Computed values

crystal  space group  case  functional  remark  result
hexagonal La₂O₃  P3̄m1  hydrogen interstitial defect (Hᵢ), total magnetization (μB): 1 for q = 0, 0 for q = -1, metastable minimum for q = 0  r²SCAN  one charge is never the lowest (negative U); from an extrapolated curve; such values missed their lab check  relaxation energy (charge 0, from the geometry of charge -1) 1.01 eV; Huang Rhys factor (charge 0, from the geometry of charge -1) 33
β-Ga₂O₃  -  carbon on the oxygen site (C_O), O site surrounded by 3 Ga atoms averaging 1.87 Å away, m_tot(q = 0) = 0 μB, m_tot(q = -1) = 1 μB  DD-r²SCAN  from an extrapolated curve; such values missed their lab check  relaxation energy (charge -1, from the geometry of charge 0) 3.33 eV
GaN  -  silicon on the nitrogen site (Si_N), net spin moment: 0 μB for charge +3, 1 μB for charge +2  HSE  it has rearranged away from the named sites; one charge is never the lowest (negative U); the same atoms are lower as another defect; such values missed their lab check  relaxation energy (charge +3, from the geometry of charge +2) 0.63 eV; Huang Rhys factor (charge +3, from the geometry of charge +2) 23; effective phonon energy (charge +3, along the +3/+2 configuration coordinate) 22 meV; relaxation energy (charge +2, from the geometry of charge +3) 0.64 eV; Huang Rhys factor (charge +2, from the geometry of charge +3) 23; effective phonon energy (charge +2, along the +3/+2 configuration coordinate) 23 meV
4H-SiC  -  chromium on the silicon site (Cr_Si), at the k site of Si, total magnetic moment 2 μ_B for q = 0 and 3 μ_B for q = -1  HISS  such values missed their lab check  relaxation energy (charge 0, from the geometry of charge -1) 0.44 eV; Huang Rhys factor (charge 0, from the geometry of charge -1) 5.8; effective phonon energy (charge 0, along the 0/-1 configuration coordinate) 70 meV; relaxation energy (charge -1, from the geometry of charge 0) 0.47 eV; Huang Rhys factor (charge -1, from the geometry of charge 0) 6.1; effective phonon energy (charge -1, along the 0/-1 configuration coordinate) 70 meV
m-HfO₂  -  indium on the hafnium site (In_Hf), net spin moment: 2 μB for charge +1, 1 μB for charge 0  DD-r²SCAN  the same atoms are lower as another defect; from an extrapolated curve; such values missed their lab check  relaxation energy (charge +1, from the geometry of charge 0) 1.11 eV; Huang Rhys factor (charge +1, from the geometry of charge 0) 35
GaP  -  tungsten on the gallium site (W_Ga), net spin moment: 2 μB for charge +1, 1 μB for charge 0  HISS  such values missed their lab check  relaxation energy (charge +1, from the geometry of charge 0) 0.09 eV; Huang Rhys factor (charge +1, from the geometry of charge 0) 3.5; effective phonon energy (charge +1, along the +1/0 configuration coordinate) 23 meV; relaxation energy (charge 0, from the geometry of charge +1) 0.10 eV; Huang Rhys factor (charge 0, from the geometry of charge +1) 3.5; effective phonon energy (charge 0, along the +1/0 configuration coordinate) 24 meV
β-Si₃N₄  P6₃/m  tantalum on the silicon site (Ta_Si), net spin moment: 0 μB for charge +1, 1 μB for charge 0  HISS  such values missed their lab check  relaxation energy (charge +1, from the geometry of charge 0) 0.80 eV; Huang Rhys factor (charge +1, from the geometry of charge 0) 16; effective phonon energy (charge +1, along the +1/0 configuration coordinate) 42 meV; relaxation energy (charge 0, from the geometry of charge +1) 0.77 eV; Huang Rhys factor (charge 0, from the geometry of charge +1) 16; effective phonon energy (charge 0, along the +1/0 configuration coordinate) 40 meV
ZnGaInO₄  P2/m  vacancy-nitrogen pair (Va_O–N_O), two O sites in an ordered cation arrangement, one with 2 Ga + 2 Zn neighbours (mean distance 2.03 Å), the other with 3 In + 1 Zn (mean distance 2.12 Å), net moment of 0 μB in charge state +3 and 1 μB in charge state +2  HSE  one charge is never the lowest (negative U); a lower electronic state was found; the pair isn't bound at some charges; an unsure charge correction; from an extrapolated curve; such values missed their lab check  relaxation energy (charge +2, from the geometry of charge +3) 5.31 eV
ordered Hf₀.₅Zr₀.₅O₂  Pc  cobalt on the hafnium site (Co_Hf), net spin moment: 5 μB for charge 0, 4 μB for charge -1  HSE  the same atoms are lower as another defect; such values missed their lab check  relaxation energy (charge 0, from the geometry of charge -1) 1.01 eV; Huang Rhys factor (charge 0, from the geometry of charge -1) 29; effective phonon energy (charge 0, along the 0/-1 configuration coordinate) 28 meV; relaxation energy (charge -1, from the geometry of charge 0) 1.20 eV; Huang Rhys factor (charge -1, from the geometry of charge 0) 33; effective phonon energy (charge -1, along the 0/-1 configuration coordinate) 31 meV
sapphire (Al₂O₃)  -  iridium interstitial defect (Irᵢ), net spin moment: 0 μB for charge +1, 1 μB for charge 0  HSE  one charge is never the lowest (negative U); such values missed their lab check  relaxation energy (charge +1, from the geometry of charge 0) 2.09 eV; Huang Rhys factor (charge +1, from the geometry of charge 0) 63; effective phonon energy (charge +1, along the +1/0 configuration coordinate) 28 meV; relaxation energy (charge 0, from the geometry of charge +1) 2.10 eV; Huang Rhys factor (charge 0, from the geometry of charge +1) 73; effective phonon energy (charge 0, along the +1/0 configuration coordinate) 25 meV
alpha-quartz SiO₂  P3₂21  zinc on the silicon site (Zn_Si), net spin moment: 1 μB for charge -1, 0 μB for charge -2  r²SCAN  such values missed their lab check  relaxation energy (charge -1, from the geometry of charge -2) 0.79 eV; Huang Rhys factor (charge -1, from the geometry of charge -2) 20; effective phonon energy (charge -1, along the -1/-2 configuration coordinate) 26 meV; relaxation energy (charge -2, from the geometry of charge -1) 0.83 eV; Huang Rhys factor (charge -2, from the geometry of charge -1) 21; effective phonon energy (charge -2, along the -1/-2 configuration coordinate) 27 meV
zincblende Si₀.₅Ge₀.₅  F4̄3m  palladium on the silicon site (Pd_Si), ordered alloy, total magnetic moment 0 μB for q = 0 and 1 μB for q = -1  DD-r²SCAN  the same atoms are lower as another defect; the spin is unsure; such values missed their lab check  relaxation energy (charge 0, from the geometry of charge -1) 0.16 eV; Huang Rhys factor (charge 0, from the geometry of charge -1) 14; effective phonon energy (charge 0, along the 0/-1 configuration coordinate) 11 meV; relaxation energy (charge -1, from the geometry of charge 0) 0.13 eV; Huang Rhys factor (charge -1, from the geometry of charge 0) 14; effective phonon energy (charge -1, along the 0/-1 configuration coordinate) 9 meV